1. Bi5SbSeTe8, freestanding sheet, uniaxial strain of +1.5% parallel to the shortest primitive vector: PBE0@PBE calculated Eg (direct) 2.017 eV
2. alumotantite (AlTaO4), +1.6% biaxial strain in (010), no Poisson relaxation: HSE06 hybrid DFT calculated Eg (direct) 4.987 eV
3. Ge3Si3N8 (R-3m), -1.2% uniaxial strain along [0001]: DFT (PBEsol) calculated Eg (direct) 2.806 eV
4. monoclinic TaVO5 (P2/m), pressure: 5 GPa: vdW-DF-cx calculated Eg (direct) 0.952 eV
5. trigonal CdHgZn2S4 (P3m1), -3% biaxial strain in (0001), no Poisson relaxation: HSE06 hybrid DFT calculated Eg (direct) 1.736 eV
6. rhombohedral AsSbSTe2 (R3m), pressure: 1 GPa: PBE+D3(BJ) calculated Eg (direct) 0.275 eV
7. Li4Cl3Br (C2/m), +2.4% biaxial strain in the (010) plane, other dimensions held: PBE0@PBE calculated Eg (direct) 7.291 eV
8. tetragonal Sr2SO (P4/mmm): r²SCAN+rVV10 calculated Eg (direct) 2.562 eV